First-principles data

Calculations on trigonal LuI₂ (space group P-3m1) with r2SCAN+D4 yield an energy per unit area required to peel a layer from the bulk of 11.9 meV/Å^2.